DFT results

DFT (r2SCAN) gives an O atom (bonded to 1 Ga and 2 Zn; to 1 Ga and 3 Zn without the defect; 2.74 Å from the defect) at an O vacancy (charge +2; the missing O was bonded to 1 Ga and 3 Zn; nearest metals Zn at 2.0 Å, Zn at 2.5 Å, Zn at 2.7 Å, Ga at 2.8 Å and Ga at 3.1 Å) in amorphous oxide with a metal composition of In:Ga:Zn = 1:3:6 (remark: such values missed their lab check; a learned potential made the glass; includes a lasting rearrangement of the glass) a ¹⁷O QCC (C_Q) of 4.15 MHz and an asymmetry parameter of the nuclear quadrupole interaction of 0.28.
DFT (r2SCAN) gives an O atom (bonded to 3 In and 1 Ga; 3.29 Å from the defect) at interstitial H (charge +1; as a hydroxyl; nearest metals In at 2.6 Å, In at 2.7 Å, In at 2.8 Å, Ga at 2.8 Å and In at 3.0 Å) in amorphous oxide with a metal composition of In:Ga:Zn = 3:1:1 (remark: such values missed their lab check; a learned potential made the glass) a ¹⁷O QCC (C_Q) of 2.66 MHz and an asymmetry parameter of the nuclear quadrupole interaction of 0.20.
LAK on r²SCAN geometries predicts that an O atom (bonded to 2 In, 1 Ga and 1 Zn; 2.96 Å from the defect) at interstitial H (charge +1; as a hydroxyl; nearest metals Zn at 2.6 Å, Ga at 2.7 Å, Zn at 2.8 Å, Zn at 2.8 Å and In at 2.9 Å) in amorphous In-Ga-Zn oxide (In:Ga:Zn = 5:1:6) (remark: such values missed their lab check; a learned potential made the glass) has a ¹⁷O QCC (C_Q) of -0.95 MHz.
LAK on r²SCAN geometries predicts that an O atom (bonded to 3 In at 2.04 to 2.12 Å) in amorphous indium zinc oxide with an atomic In:Zn ratio of 1:1 (defect-free quenched configuration #1) (remark: such values missed their lab check; a learned potential made the glass) has a ¹⁷O QCC (C_Q) of 3.77 MHz.